Computed values

According to RPBE//r2SCAN+rVV10, dicarbonyl(cyclopentadienyl)(ethyl)ruthenium adsorbed on bare TiN(100) surface (simulation cell cross-section 1.16 nm²) (remark: not checked against measurements) has a molecular adsorption energy (negative if bound) of 0.47 eV.

At the transition-state theory on rev-vdW-DF2//r2SCAN+rVV10 level, bis(hexafluoroacetylacetonato)copper adsorbed on bare Ru(0001) slab (simulation cell cross-section 1.57 nm²) (remark: this method missed its lab check on desorption; crowded by its periodic images; the adsorbed molecule has a nearly broken bond) shows an Arrhenius activation energy for molecular desorption (250 °C) of 4.73 eV, a log10 k_des (k_des in s⁻¹) for desorption of the intact molecule at 150 °C of -34.7, a log10 k_des (k_des in s⁻¹) for desorption of the intact molecule at 250 °C of -23.9, a log10 k_des (k_des in s⁻¹) for desorption of the intact molecule at 350 °C of -16.6 and a log10 k_des (k_des in s⁻¹) for desorption of the intact molecule at 450 °C of -11.4.

According to transition-state theory on rev-vdW-DF2//r2SCAN+rVV10, tetrakis(dimethylamido)hafnium adsorbed on a full inhibitor layer of butanoic acid (bound by nPrCOOH → C4H7O2* + ½ H2; 6.1 per nm²) on bare Cu(111) slab (lateral cell area 1.48 nm², under 10 Pa of gas) (remark: not checked against measurements; with estimated vibrations) has a log10 of the equilibrium fractional coverage by the intact molecule at 250 °C, ignoring reactions of -11.2.

At the transition-state theory on ωB97M-V//r2SCAN+rVV10 level, the reaction [C3H4F3S]* + HfCl4 → Cl* + [C3H4F3S]HfCl3 at a full inhibitor layer of CF3C2H4SH (bound by CF3C2H4SH + OH* → C3H4SF3* + H2O; 3.3 per nm²), less one molecule per cell, on amorphous HfO2 with 6.7 OH per nm² (1.19 nm² cell, gas at 10 Pa) (remark: not checked against measurements; from a constrained structure, not a true saddle; one patch of a glass that a learned potential made; the constraint may raise the top; the products lie above the transition state; with estimated vibrations) shows a log10 k_fwd (k_fwd in s⁻¹, adsorbed reactant) at 250 °C of -3.2.

At the r2SCAN+rVV10 level, the reaction MoCl5 → MoCl5* (between the inhibitors) at a full inhibitor layer of CF3C2H4SH (bound by CF3C2H4SH → C3H4SF3* + ½ H2; 6.1 per nm²), less one molecule per cell, on bare W(110) slab (simulation cell cross-section 1.48 nm²) (remark: not checked against measurements; the inhibitors move aside, over an unknown barrier; the reference layer relaxed to a lower form; the top may be a constrained point on the way into the layer) shows an apparent barrier (transition state vs. separated reactants) of 0.61 eV and an activation energy Ea referenced to the adsorbed state of 1.18 eV.

According to transition-state theory on rev-vdW-DF2//r2SCAN+rVV10, the reaction hexyne → C6H9* + H* (by C-H scission; hexyne = 3-hexyne) on disordered RuO2 layer on Ru(0001), with 3.8 OH per nm² (a model of ruthenium's native oxide) (lateral cell area 1.57 nm², under 10 Pa of gas) (remark: this method missed its lab check on sticking probabilities; its electronic state is in doubt; one patch of a glass that a learned potential made; with estimated vibrations) has a log10 k_fwd (k_fwd in s⁻¹, adsorbed reactant) at 250 °C of 2.9.

According to transition-state theory on optB88-vdW//r2SCAN+rVV10, tricarbonyl(trimethylenemethane)ruthenium adsorbed on a full inhibitor layer of butanethiol (bound by BuSH → C4H9S* + ½ H2; 5.0 per nm²) on Mo(110), with half a layer of O in threefold hollows (2×1) (1.82 nm² cell) (remark: not checked against measurements; with estimated vibrations) has a log10 k_des (k_des in s⁻¹) for desorption of the intact molecule at 150 °C of 10.1, a log10 k_des (k_des in s⁻¹) for desorption of the intact molecule at 250 °C of 11.6 and a log10 k_des (k_des in s⁻¹) for desorption of the intact molecule at 350 °C of 12.5.

At the RPBE//r2SCAN+rVV10 level, the reaction Hf(NMe2)4 → C8H23HfN4* + H* (by C-H scission; Hf(NMe2)4 = tetrakis(dimethylamido)hafnium) on bare Ir(111) slab (simulation cell cross-section 1.02 nm²) (remark: r2SCAN+rVV10 missed its lab check on barriers; crowded by its periodic images) shows an activation energy Ea referenced to the adsorbed state of 1.20 eV and an apparent barrier (transition state vs. separated reactants) of 1.13 eV.

At the r2SCAN+rVV10 level, H2 adsorbed on Si(100)-(2×1), with one H on each dimer atom, carrying the product of Si-H* + RuCp2 → Si-Ru(C5H5)* + CpH (1.18 nm² cell) shows a shortest H_mol···H_surf contact of 2.77 Å.

According to transition-state theory on rev-vdW-DF2//r2SCAN+rVV10, the reaction [C4H10O2Si]H* + Ru(EtCp)2 → [C4H10O2Si]Ru(EtCp)* + EtCpH (Ru(EtCp)2 = bis(ethylcyclopentadienyl)ruthenium) at a full inhibitor layer of butyltrihydroxysilane (bound by Si(nBu)(OH)3 + H* → SiC4H11O2* + H2O; 2.8 per nm²), less one molecule per cell, on a-SiO2 with an OH site density of 4.1 sites/nm² (lateral cell area 1.45 nm², under 10 Pa of gas) (remark: not checked against measurements; one patch of a glass that a learned potential made; the separated products may be too high; the slab has a lower form; with estimated vibrations) has a 250 °C desorption rate constant of the gaseous product, as log10(k/s⁻¹) of 5.3.

According to rev-vdW-DF2//r2SCAN+rVV10, the reaction Mo(cht)(CO)3 → Mo(cht)(CO)2* + CO* (Mo(cht)(CO)3 = tricarbonyl(cycloheptatriene)molybdenum) on bare Co(0001) slab (simulation cell cross-section 0.84 nm²) (remark: not checked against measurements) has an energy change from isolated reactants to adsorbed products, surface annealed of -3.26 eV.

According to r2SCAN+rVV10, the reaction O-[C6H11]* + Hf(NMe2)4 → O-Hf(NMe2)3* + [C6H11]NMe2 (Hf(NMe2)4 = tetrakis(dimethylamido)hafnium) at a full inhibitor layer of 3-hexyne (bound by hexyne + H* → C6H11*; 2.7 per nm²), less one molecule per cell, on amorphous MoO3 with 4.1 OH per nm² (a model of molybdenum's native oxide) (1.46 nm² cell) (remark: not checked against measurements; one patch of a glass that a learned potential made) has a reaction energy before product desorption, relative to the separated reactants of -1.68 eV and an energy of the separated products relative to the separated reactants of -1.48 eV.

At the transition-state theory on r2SCAN+rVV10 level, HfCl4 adsorbed on a full inhibitor layer of bis(dimethylamino)dimethylsilane (bound by SiMe2(NMe2)2 + H* → SiC4H12N* + C2H7N; 1.8 per nm²) on amorphous Al2O3 with 7.2 OH per nm² (1.11 nm² cell) (remark: not checked against measurements; one patch of a glass that a learned potential made; the slab has a lower form; with estimated vibrations) shows a log10 of the pre-exponential for desorption of the adsorbed molecule without reaction, in s⁻¹, at 250 °C of 17.0, a log10 k_des (k_des in s⁻¹) for desorption of the intact molecule at 150 °C of 0.6, a log10 k_des (k_des in s⁻¹) for desorption of the intact molecule at 250 °C of 3.8 and a log10 k_des (k_des in s⁻¹) for desorption of the intact molecule at 350 °C of 5.9.

According to r2SCAN+rVV10, the reaction Hf(NMe2)4 → Hf(NMe2)3* + NMe2* (Hf(NMe2)4 = tetrakis(dimethylamido)hafnium) at a full inhibitor layer of aniline (bound by aniline → C6H6N* + ½ H2; 3.0 per nm²) on bare Rh(111) slab (simulation cell cross-section 0.99 nm²) (remark: an unconfirmed saddle; r2SCAN+rVV10's magnetism here may be an artefact; the inhibitors move aside, over an unknown barrier) has a reacting Hf–N bond distance at the saddle point of 3.93 Å, a reacting Hf–Rh bond distance at the saddle point of 5.23 Å and a reacting N–Rh bond distance at the saddle point of 2.89 Å.

According to rev-vdW-DF2//r2SCAN+rVV10, the reaction MoO2Cl2 → MoOCl2* + O* at a full inhibitor layer of aniline (bound by aniline → C6H6N* + ½ H2; 3.9 per nm²) on bare cubic TaN(100), distorted (simulation cell cross-section 1.54 nm²) (remark: not checked against measurements; from a constrained structure, not a true saddle; its electronic state is in doubt; other bonds change too; the ideal slab's distortion is peculiar to this cell) has an apparent barrier (transition state vs. separated reactants) of -0.73 eV and a transition-state destabilization by the inhibitor (positive if raised), inhibited minus uninhibited surface at their respective best sites of 3.85 eV.

According to transition-state theory on r2SCAN+rVV10, the reaction Si(nPr)(OMe)3 → Si(nPr)(OMe)2* + OMe* (Si(nPr)(OMe)3 = trimethoxy(propyl)silane) on wurtzite CoO(0001) with 5.7 bridging OH per nm² (a model of cobalt's native oxide) (1.40 nm² cell, gas at 10 Pa) (remark: this method missed its lab check on sticking probabilities; a higher saddle may lie on the way; a lower path may exist; includes a rearrangement of the surface; with estimated vibrations) has a lg(A/s⁻¹) for the forward reaction of the adsorbed reactant, T = 250 °C of 13.1 and a log10 k_fwd (k_fwd in s⁻¹, adsorbed reactant) at 250 °C of 7.0.